First-principles data

Compound	Symmetry	Functional	Computed fundamental gap from G0W0 without electron–hole interaction [eV]
Cu2SnBr6	P-1	G0W0@r2SCAN, before the exciton	0.41
ZrNa2Si4O11	C2/c	G0W0@r2SCAN, before the exciton	7.82
Cs3Si5H	P63/mmc	G0W0@r2SCAN, before the exciton	2.93
MgSiF6 (magnesium fluosilicate)	R-3	G0W0@r2SCAN, before the exciton	13.70